First-principles data

We ran DFT-PBE on a 2D slab of Al₅Ga₃Te₄Se₄ (remark: doubtful: it includes the strain energy of another functional's geometry) and found that its energy of mixing from Ga2TeSe and Al2TeSe as such sheets is -17.80 meV/atom.